{"compound": "Si(100)-2×1 fully covered by F-Si-Si-F dimers", "system": "one impact of a neutral 5 eV Cl atom, incident along the normal, on a line that passes 1.31 Å from Si 2.5 Å below the top and 0.63 Å from Si 3.9 Å below the top, slab at 0 K", "method": "PBEsol on r2SCAN geometries", "remark": "not checked against measurements; one trajectory, not a mean", "lasting energy change (of the relaxed slab holding the Cl and whatever left it, at rest, over the untouched slab and the free projectile) [eV]": -2.48}